Within SG4, Po (space group R-3m) is found to have an average DOS within approximately ±0.2 eV of the Fermi level of 0.558 states/eV per atom and an average electron speed at the Fermi level of 15.96 10⁵ m/s.